{"formula": "bare Pt(111)", "case": "ordered monolayer of the carboxylic acid C7HF5O2 (R-COOH → RCOO* + ½ H2, R = pentafluorophenyl), 3 molecules per nm², 1 per cell", "xc": "rev-vdW-DF2", "remark": "not checked against measurements", "reaction energy per molecule relative to the uncoated surface and gas-phase molecules (negative = favorable) [eV]": -0.56, "reaction energy per unit area relative to the uncoated surface and gas-phase molecules (negative = favorable) [eV/nm²]": -1.7, "work function Φ of the uncoated substrate [eV]": 5.98}
{"formula": "unmodified silver (111)", "case": "ordered monolayer of the alkyne C20H38 (R-C≡CH → RCC* + ½ H2, R = octadecyl), grafting density 5.56 molecules/nm², 2 per simulation cell", "xc": "optB88-vdW on rev-vdW-DF2 geometries", "remark": "not checked against measurements", "reaction energy per molecule relative to the uncoated surface and gas-phase molecules (negative = favorable) [eV]": -2.17}
{"formula": "uncovered β-Mo2N (001) surface", "case": "ordered monolayer of the phosphonic acid C4H11O3P (R-PO(OH)2 → RPO3H* + ½ H2, R = butyl), grafting density 3.69 molecules/nm², 2 per simulation cell", "xc": "optB88-vdW on rev-vdW-DF2 geometries", "remark": "not checked against measurements; r2SCAN+rVV10's magnetism here may be an artefact; the uncoated surface has a lower, rebuilt form; protons moved, so the layer isn't quite the equation's product", "reaction energy per molecule relative to the uncoated surface and gas-phase molecules (negative = favorable) [eV]": -3.77}
{"formula": "unmodified nickel (111)", "case": "ordered monolayer of the phosphonic acid C8H19O3P (R-PO(OH)2 → RPO3H* + ½ H2, R = octyl), grafting density 3.85 molecules/nm², 1 per simulation cell", "xc": "rev-vdW-DF2", "remark": "not checked against measurements", "reaction energy per molecule relative to the uncoated surface and gas-phase molecules (negative = favorable) [eV]": -1.96, "reaction energy per unit area relative to the uncoated surface and gas-phase molecules (negative = favorable) [eV/nm²]": -7.5, "work function Φ of the uncoated substrate [eV]": 5.37}
{"formula": "bare Ta(110)", "case": "ordered monolayer of the alkyne C12H5F17 (R-C≡CH → RCC* + ½ H2, R = 1H,1H,2H,2H-perfluorodecyl), 3.72 molecules per nm², 2 per cell", "xc": "rev-vdW-DF2", "remark": "not checked against measurements", "reaction energy per molecule relative to the uncoated surface and gas-phase molecules (negative = favorable) [eV]": -4.58, "reaction energy per unit area relative to the uncoated surface and gas-phase molecules (negative = favorable) [eV/nm²]": -17.1, "work function Φ of the uncoated substrate [eV]": 5.06}
{"formula": "uncovered (110) surface of TiO2 with the rutile structure", "case": "ordered monolayer of the alcohol C10H5F17O (R-OH → RO* + H*, R = 1H,1H,2H,2H-perfluorodecyl, H* on a surface anion), grafting density 3.49 molecules/nm², 2 per simulation cell", "xc": "rev-vdW-DF2", "remark": "not checked against measurements; sensitive to the slab's thickness; protons moved, so the layer isn't quite the equation's product", "reaction energy per molecule relative to the uncoated surface and gas-phase molecules (negative = favorable) [eV]": -1.85, "reaction energy per unit area relative to the uncoated surface and gas-phase molecules (negative = favorable) [eV/nm²]": -6.5}
{"formula": "H-terminated (111) face of diamond, one H on every top C atom", "case": "ordered monolayer of the alkene C8H8 (C-H* + R-CH=CH2 → C-CH2CH2R*, R = phenyl), grafting density 5.21 molecules/nm², 2 per simulation cell", "xc": "BEEF-vdW on rev-vdW-DF2 geometries", "remark": "not checked against measurements", "reaction energy per molecule relative to the uncoated surface and gas-phase molecules (negative = favorable) [eV]": 0.43}
{"formula": "unmodified ruthenium (10-10)", "case": "ordered monolayer of the phosphonic acid C12H27O3P (R-PO(OH)2 → RPO3H* + ½ H2, R = dodecyl), grafting density 3.49 molecules/nm², 2 per simulation cell", "xc": "r2SCAN+rVV10 on rev-vdW-DF2 geometries", "remark": "not checked against measurements", "reaction energy per molecule relative to the uncoated surface and gas-phase molecules (negative = favorable) [eV]": -3.47, "work function Φ of the uncoated substrate [eV]": 4.83}
{"formula": "unmodified aluminum (111)", "case": "ordered monolayer of the phosphonic acid C6H6F9O3P (R-PO(OH)2 → RPO3H* + ½ H2, R = 1H,1H,2H,2H-perfluorohexyl), grafting density 2.9 molecules/nm², 1 per simulation cell", "xc": "rev-vdW-DF2", "remark": "not checked against measurements; a thicker slab binds a little more weakly", "reaction energy per molecule relative to the uncoated surface and gas-phase molecules (negative = favorable) [eV]": -2.81, "reaction energy per unit area relative to the uncoated surface and gas-phase molecules (negative = favorable) [eV/nm²]": -8.1}
{"formula": "clean wz-ZnO(10-10) surface", "case": "ordered monolayer of the phosphonic acid C6H6F9O3P (R-PO(OH)2 → RPO3H* + H*, R = 1H,1H,2H,2H-perfluorohexyl, H* on a surface anion), grafting density 1.99 molecules/nm², 1 per simulation cell", "xc": "rev-vdW-DF2", "remark": "not checked against measurements", "reaction energy per molecule relative to the uncoated surface and gas-phase molecules (negative = favorable) [eV]": -3.67, "reaction energy per unit area relative to the uncoated surface and gas-phase molecules (negative = favorable) [eV/nm²]": -7.3}
{"formula": "bare WC(0001), ending in W", "case": "ordered monolayer of the thiol C18H38S (R-SH → RS* + ½ H2, R = octadecyl), grafting density 4.55 molecules/nm², 1 per simulation cell", "xc": "BEEF-vdW on rev-vdW-DF2 geometries", "remark": "not checked against measurements", "reaction energy per molecule relative to the uncoated surface and gas-phase molecules (negative = favorable) [eV]": -3.11, "work function Φ of the uncoated substrate [eV]": 5.09}
{"formula": "bare RuAl(110)", "case": "ordered monolayer of the thiol C8H18S (R-SH → RS* + ½ H2, R = octyl), 3.99 molecules per nm², 1 per cell", "xc": "optB88-vdW on rev-vdW-DF2 geometries", "remark": "not checked against measurements; r2SCAN+rVV10's magnetism here may be an artefact", "reaction energy per molecule relative to the uncoated surface and gas-phase molecules (negative = favorable) [eV]": -2.94}
{"formula": "bare (0001) surface of θ-TaN ending in an Ta layer", "case": "ordered monolayer of the thiol C12H26S (R-SH → RS* + ½ H2, R = dodecyl), grafting density 4.48 molecules/nm², 1 per simulation cell", "xc": "optB88-vdW on rev-vdW-DF2 geometries", "remark": "not checked against measurements; the uncoated surface has a lower, rebuilt form", "reaction energy per molecule relative to the uncoated surface and gas-phase molecules (negative = favorable) [eV]": -4.23}
{"formula": "bare β-Ga2O3(010)", "case": "ordered monolayer of the amine C6H7N (R-NH2 → RNH2*, R = phenyl), 2.91 molecules per nm², 2 per cell", "xc": "r2SCAN+rVV10 on rev-vdW-DF2 geometries", "remark": "not checked against measurements; the uncoated surface has a lower, rebuilt form", "reaction energy per molecule relative to the uncoated surface and gas-phase molecules (negative = favorable) [eV]": -1.93}
{"formula": "unmodified gold (111)", "case": "ordered monolayer of the alcohol C4H10O (R-OH → RO* + ½ H2, R = butyl), grafting density 3.92 molecules/nm², 2 per simulation cell", "xc": "r2SCAN+rVV10 on rev-vdW-DF2 geometries", "remark": "not checked against measurements; without the herringbone reconstruction", "reaction energy per molecule relative to the uncoated surface and gas-phase molecules (negative = favorable) [eV]": 0.53, "work function Φ of the uncoated substrate [eV]": 5.30}
{"formula": "bare GaN(10-10)", "case": "ordered monolayer of the sulfonic acid C4H10O3S (R-SO3H → RSO3* + H*, R = butyl, H* on a surface anion), 2.43 molecules per nm², 2 per cell", "xc": "r2SCAN+rVV10 on rev-vdW-DF2 geometries", "remark": "not checked against measurements", "reaction energy per molecule relative to the uncoated surface and gas-phase molecules (negative = favorable) [eV]": -4.39}
{"formula": "unmodified copper (110)", "case": "ordered monolayer of the amine C4H11N (R-NH2 → RNH2*, R = butyl), grafting density 3.72 molecules/nm², 1 per simulation cell", "xc": "optB88-vdW on rev-vdW-DF2 geometries", "remark": "not checked against measurements; a thicker slab binds a little more weakly", "reaction energy per molecule relative to the uncoated surface and gas-phase molecules (negative = favorable) [eV]": -1.27}
{"formula": "pristine (100) face of TiC", "case": "ordered monolayer of the carboxylic acid C13H26O2 (R-COOH → RCOO* + ½ H2, R = dodecyl), grafting density 4.29 molecules/nm², 2 per simulation cell", "xc": "BEEF-vdW on rev-vdW-DF2 geometries", "remark": "not checked against measurements", "reaction energy per molecule relative to the uncoated surface and gas-phase molecules (negative = favorable) [eV]": -1.67, "work function Φ of the uncoated substrate [eV]": 4.65}
{"formula": "bare (001) surface of the monoclinic polymorph of ZrO2", "case": "ordered monolayer of the alcohol C8H18O (R-OH → RO* + H*, R = octyl, H* on a surface anion), grafting density 3.73 molecules/nm², 1 per simulation cell", "xc": "BEEF-vdW on rev-vdW-DF2 geometries", "remark": "not checked against measurements; the surface may rebuild to a lower form", "reaction energy per molecule relative to the uncoated surface and gas-phase molecules (negative = favorable) [eV]": -1.84}
{"formula": "hydroxyl-covered m-HfO2(001) bearing 7.6 bridging OH/nm²", "case": "ordered monolayer of the silanetriol C8H20O3Si (O-H* + R-Si(OH)3 → O-Si(OH)2R* + H2O, R = octyl), grafting density 3.79 molecules/nm², 1 per simulation cell", "xc": "rev-vdW-DF2", "remark": "not checked against measurements; the silanes aren't cross-linked", "reaction energy per molecule relative to the uncoated surface and gas-phase molecules (negative = favorable) [eV]": -1.64, "reaction energy per unit area relative to the uncoated surface and gas-phase molecules (negative = favorable) [eV/nm²]": -6.2}
{"formula": "bare Ti(0001)", "case": "ordered monolayer of the phosphonic acid C10H6F17O3P (R-PO(OH)2 → RPO3H* + ½ H2, R = 1H,1H,2H,2H-perfluorodecyl), 2.69 molecules per nm², 1 per cell", "xc": "rev-vdW-DF2", "remark": "not checked against measurements; r2SCAN+rVV10's magnetism here may be an artefact; a packing that reacted further is lower, so the layer may not last; without spin, though the layer may be magnetic", "reaction energy per molecule relative to the uncoated surface and gas-phase molecules (negative = favorable) [eV]": -4.74, "reaction energy per unit area relative to the uncoated surface and gas-phase molecules (negative = favorable) [eV/nm²]": -12.8}
{"formula": "bare α-Al2O3(1-102)", "case": "ordered monolayer of the amine C10H6F17N (R-NH2 → RNH2*, R = 1H,1H,2H,2H-perfluorodecyl), 2.74 molecules per nm², 2 per cell", "xc": "rev-vdW-DF2", "remark": "not checked against measurements", "reaction energy per molecule relative to the uncoated surface and gas-phase molecules (negative = favorable) [eV]": -2.42, "reaction energy per unit area relative to the uncoated surface and gas-phase molecules (negative = favorable) [eV/nm²]": -6.6}
{"formula": "unmodified palladium (111)", "case": "ordered monolayer of the carboxylic acid C7H6O2 (R-COOH → RCOO* + ½ H2, R = phenyl), grafting density 3.81 molecules/nm², 2 per simulation cell", "xc": "r2SCAN+rVV10 on rev-vdW-DF2 geometries", "remark": "not checked against measurements; r2SCAN+rVV10's magnetism here may be an artefact", "reaction energy per molecule relative to the uncoated surface and gas-phase molecules (negative = favorable) [eV]": -0.79, "work function Φ of the uncoated substrate [eV]": 5.35}
{"formula": "pristine (100) face of MgO", "case": "ordered monolayer of the alcohol C10H5F17O (R-OH → RO* + H*, R = 1H,1H,2H,2H-perfluorodecyl, H* on a surface anion), grafting density 3.79 molecules/nm², 2 per simulation cell", "xc": "BEEF-vdW on rev-vdW-DF2 geometries", "remark": "not checked against measurements; protons moved, so the layer isn't quite the equation's product", "reaction energy per molecule relative to the uncoated surface and gas-phase molecules (negative = favorable) [eV]": -1.44}
{"formula": "bare hexagonal La2O3(0001)", "case": "ordered monolayer of the thiol C8H18S (R-SH → RS* + H*, R = octyl, H* on a surface anion), 3.74 molecules per nm², 2 per cell", "xc": "BEEF-vdW on rev-vdW-DF2 geometries", "remark": "not checked against measurements; includes a rearrangement of the surface", "reaction energy per molecule relative to the uncoated surface and gas-phase molecules (negative = favorable) [eV]": -1.57}
{"formula": "unmodified iridium (111)", "case": "ordered monolayer of the sulfonic acid C6H6O3S (R-SO3H → RSO3* + ½ H2, R = phenyl), grafting density 5.24 molecules/nm², 2 per simulation cell", "xc": "BEEF-vdW on rev-vdW-DF2 geometries", "remark": "not checked against measurements; a thicker slab probably binds a little more strongly", "reaction energy per molecule relative to the uncoated surface and gas-phase molecules (negative = favorable) [eV]": -0.47}
{"formula": "bare rutile SnO2(110)", "case": "ordered monolayer of the phosphonic acid C6H2F5O3P (R-PO(OH)2 → RPO3H* + H*, R = pentafluorophenyl, H* on a surface anion), 1.86 molecules per nm², 2 per cell", "xc": "r2SCAN+rVV10 on rev-vdW-DF2 geometries", "remark": "not checked against measurements; sensitive to the slab's thickness; protons moved, so the layer isn't quite the equation's product", "reaction energy per molecule relative to the uncoated surface and gas-phase molecules (negative = favorable) [eV]": -4.64}
{"formula": "unmodified rhodium (111)", "case": "ordered monolayer of the alcohol C10H5F17O (R-OH → RO* + ½ H2, R = 1H,1H,2H,2H-perfluorodecyl), grafting density 2.68 molecules/nm², 1 per simulation cell", "xc": "optB88-vdW on rev-vdW-DF2 geometries", "remark": "not checked against measurements", "reaction energy per molecule relative to the uncoated surface and gas-phase molecules (negative = favorable) [eV]": -1.47}
{"formula": "pristine (110) face of RuO2", "case": "ordered monolayer of the alcohol C8H18O (R-OH → RO* + H*, R = octyl, H* on a surface anion), grafting density 2.55 molecules/nm², 1 per simulation cell", "xc": "BEEF-vdW on rev-vdW-DF2 geometries", "remark": "not checked against measurements; r2SCAN+rVV10's magnetism here may be an artefact; without spin, though the layer may be magnetic", "reaction energy per molecule relative to the uncoated surface and gas-phase molecules (negative = favorable) [eV]": -1.88}
{"formula": "pristine (100) face of TiN", "case": "ordered monolayer of the sulfonic acid C18H38O3S (R-SO3H → RSO3* + ½ H2, R = octadecyl), grafting density 4.48 molecules/nm², 2 per simulation cell", "xc": "rev-vdW-DF2", "remark": "not checked against measurements", "reaction energy per molecule relative to the uncoated surface and gas-phase molecules (negative = favorable) [eV]": -4.09, "reaction energy per unit area relative to the uncoated surface and gas-phase molecules (negative = favorable) [eV/nm²]": -18.3, "work function Φ of the uncoated substrate [eV]": 3.20}
{"formula": "unmodified rhenium (0001)", "case": "ordered monolayer of the phosphonic acid C8H19O3P (R-PO(OH)2 → RPO3H* + ½ H2, R = octyl), grafting density 5.08 molecules/nm², 1 per simulation cell", "xc": "rev-vdW-DF2", "remark": "not checked against measurements", "reaction energy per molecule relative to the uncoated surface and gas-phase molecules (negative = favorable) [eV]": -2.90, "reaction energy per unit area relative to the uncoated surface and gas-phase molecules (negative = favorable) [eV/nm²]": -14.7, "work function Φ of the uncoated substrate [eV]": 5.29}
{"formula": "uncovered (110) surface of GeO2 with the rutile structure", "case": "ordered monolayer of the thiol C6H6S (R-SH → RS* + H*, R = phenyl, H* on a surface anion), grafting density 2.8 molecules/nm², 1 per simulation cell", "xc": "BEEF-vdW on rev-vdW-DF2 geometries", "remark": "not checked against measurements; sensitive to the slab's thickness", "reaction energy per molecule relative to the uncoated surface and gas-phase molecules (negative = favorable) [eV]": -1.29}